DFT results

[GFN1-xTB (tight binding)] Sn2SiGe3 [Imm2, no. 44], (001)-plane biaxial strain: -0.5%: E_strain = 0.330 meV per atom, ⟨σ_∥⟩ (tension positive) = -0.439 GPa